* OH-terminated amorphous SiO₂ (4.1 OH nm⁻²), bis(cyclopentadienyl)dihydridomolybdenum adsorbed on a full inhibitor layer of bis(dimethylamino)dimethylsilane (bound by SiMe2(NMe2)2 + H* → SiC4H12N* + C2H7N; 2.1 per nm²), 1.45 nm² surface unit cell: transition-state theory on ωB97M-V//r²SCAN+rVV10 (remark: not checked against measurements; one patch of a glass that a learned potential made; the slab has a lower form; with estimated vibrations) molecular desorption activation energy from the local Arrhenius slope at 250 °C 0.79 eV, log10[k_des,mol (s⁻¹)] at 150 °C 7.6, log10[k_des,mol (s⁻¹)] at 250 °C 9.4, log10[k_des,mol (s⁻¹)] at 350 °C 10.6